tetragonal YSbO4 (space group I41/a) by DFT (r2SCAN) -> theoretical VBM–CBM gap 3.31 eV
tetragonal PbMg4SeTe4 (space group I4/mmm) by hybrid DFT (HSE06) -> theoretical VBM–CBM gap 0.94 eV
monoclinic Ca2VAsO7 (space group Cm), -0.5% [100] uniaxial strain by hybrid DFT (HSE06) -> theoretical VBM–CBM gap 5.29 eV
monoclinic Ag2In2Se3S (space group Pm), +2% [010] uniaxial strain by optB86b-vdW -> theoretical VBM–CBM gap 0.00 eV
Cs2TiBr5I (space group I4mm), +1% biaxial strain in the (110) plane by r²SCAN+rVV10 -> theoretical VBM–CBM gap 1.30 eV
tetragonal BeCdGe2As4 (space group I-4) by hybrid DFT (HSE06) -> theoretical VBM–CBM gap 1.01 eV
Rb5CuSb2 (space group R-3m), on the lattice of K5CuSb2 by GW (G0W0@PBE) -> theoretical VBM–CBM gap 1.79 eV
Zn4SeS2Te (space group I-4), +2% biaxial strain in the (100) plane by hybrid DFT (HSE06) -> theoretical VBM–CBM gap 2.47 eV
tetragonal Ba2IrZnN (space group P4/mmm) by PBEsol+SOC -> theoretical VBM–CBM gap 0.00 eV
BaMgCuAs2 (space group I-4m2) by OFR2 -> theoretical VBM–CBM gap 0.00 eV
orthorhombic Cs2Li4PSb (space group Pmm2) by hybrid DFT (HSE06) -> theoretical VBM–CBM gap 1.24 eV
hexagonal lanthana (space group P-3m1) by hybrid DFT (HSE06) -> theoretical VBM–CBM gap 5.29 eV [measured: band gap = 6.0 eV (indirect, approximate)]
monoclinic ZnAu2Sn (space group Pm) by hybrid DFT (HSE06) -> theoretical VBM–CBM gap 0.00 eV
tetragonal In5PAs4 (space group I-4m2), biaxial ε_∥ = -1.2%, (001) plane by DFT-PBEsol -> theoretical VBM–CBM gap 0.00 eV
orthorhombic GaO (gallium monoxide) (space group Imm2) by B3LYP -> theoretical VBM–CBM gap 3.09 eV
orthorhombic Ga2Al2P3As (space group Pmm2) by HISS -> theoretical VBM–CBM gap 2.38 eV
tetragonal Zr3Sc3Ru2Pd4 (space group I4/mmm) by hybrid DFT (HSE06) -> theoretical VBM–CBM gap 0.00 eV
antifluorite Rb2S (space group Fm-3m) by hybrid DFT (HSE06) -> theoretical VBM–CBM gap 2.87 eV
cubic Zn2Si (space group Fm-3m), biaxial ε_∥ = -1%, (001) plane by r²SCAN+D4 -> theoretical VBM–CBM gap 0.00 eV
vacancy-ordered double perovskite Cs2PbCl6 (space group Fm-3m) by hybrid DFT (HSE06) -> theoretical VBM–CBM gap 2.85 eV
hexagonal MoReSi (space group P-62m) by TPSS -> theoretical VBM–CBM gap 0.00 eV
MgLa2HfO6 (space group R-3) by hybrid DFT (HSE06) -> theoretical VBM–CBM gap 6.27 eV
Sn3Si2 (space group Imm2), +1% uniaxial strain along [010] by DFT (r2SCAN) -> theoretical VBM–CBM gap 0.00 eV
hexagonal Ba2Zn2SiPb (space group P-6m2), shear strain of +0.75% between the [1-100] and [11-20] directions by r²SCAN+rVV10 -> theoretical VBM–CBM gap 0.00 eV